Calculations on a defect pair of an oxygen vacancy and hafnium-site niobium (V_{O}–Nb_{Hf}) in monoclinic HfO2 (space group P2_1/c, monoclinic) (charge -2, spin 1/2, on the O site with 4 Hf at a mean 2.20 Å, about C1 symmetry, nucleus: Hf with 6 O at 2.10 to 2.22 Å, 3.09 Å from the atom with the most spin) with PBEsol on HSE06 geometries (remark: hardly checked against measurements for such a metal; the isotropic part lacks core polarization) yield an isotropic hyperfine coupling constant of ¹⁷⁷Hf of 21.4 MHz and a dipolar ¹⁷⁷Hf hyperfine coupling constant T (A∥ = a_iso + 2T) of -2.27 MHz.